Y<sub>6</sub>SiSe<sub>2</sub>S<sub>3</sub> in C2/m by HSE → computed E<sub>gap</sub> 0.00 eV
NbHfGeC in P-3m1 by r²SCAN → elastic constant C<sub>11</sub> 294 GPa, elastic constant C<sub>12</sub> 116 GPa, elastic constant C<sub>13</sub> 132 GPa, elastic constant C<sub>33</sub> 304 GPa, elastic constant C<sub>44</sub> 146 GPa, elastic constant C<sub>14</sub> -1.1 GPa
AgFrF<sub>6</sub> in R-3m by r²SCAN → hole eff. mass (ab plane) 10 m_0, hole effective mass along [001] 2.8 m_0
Zr6GaP2 in P-62m by r²SCAN → average net Bader charge per Zr atom 0.97 e, average net Bader charge per Ga atom -1.85 e, average net Bader charge per P atom -1.98 e
InNi<sub>2</sub>Tb<sub>2</sub> in Cmmm by r²SCAN → bandwidth of hyperbolic dispersion 0.00 eV, ⟨ε<sub>2</sub>^inter⟩ (800–2500 nm) 35
Chevrel phase Mo<sub>6</sub>CaS<sub>8</sub> by r²SCAN → calcium electric field gradient (V<sub>zz</sub>) -4.17 ×10²¹ V/m², quadrupole asymmetry parameter for calcium 0.00, abs(C<sub>Q</sub>) for Ca 4.11 MHz, highest pure quadrupole resonance frequency of calcium 0.882 MHz, molybdenum electric field gradient (V<sub>zz</sub>) -2.92 ×10²¹ V/m², quadrupole asymmetry parameter for molybdenum 0.96
NbK<sub>2</sub>BrCl<sub>6</sub> in P1 by HSE → computed minimum direct band gap 1.66 eV, computed E<sub>g</sub> (with SOC) 1.58 eV
SnCdPb<sub>2</sub>Cl<sub>8</sub> in P2/m by r2SCAN+rVV10 → mean Bader basin volume V<sub>Bader</sub> of Pb 24.1 Å3, mean Bader basin volume V<sub>Bader</sub> of Cd 16.1 Å3, mean Bader basin volume V<sub>Bader</sub> of Sn 22.8 Å3, mean Bader basin volume V<sub>Bader</sub> of Cl 32.5 Å3